First-principles data

KInS3 [Cmc21] | PBEsol | lowest ω_opt(Γ) (< 0 if imaginary) -39.79 1/cm
ordered Cd0.5Zn0.5SiAs2 [I-4], (100)-plane biaxial strain: +2%, cell clamped out of plane | HSE06 | lowest ω_opt(Γ) (< 0 if imaginary) 66.54 1/cm
ordered PtSi0.75Ge1.25 [P-43m] | PBEsol | heat of formation -0.4 eV per atom
ordered In0.4Al0.6P [R3m] | PBEsol | calculated band-gap energy 1.2 eV